When triclinic O₃₃Ru₁₀Sr₁₁ (P1̄, No. 2) is calculated with r²SCAN, the elastic constant C24 is -11.5 GPa, the elastic constant C25 is -3.9 GPa, the elastic constant C26 is -2.2 GPa, the elastic constant C34 is 5.7 GPa, the elastic constant C35 is 13.4 GPa and the elastic constant C36 is 4.4 GPa.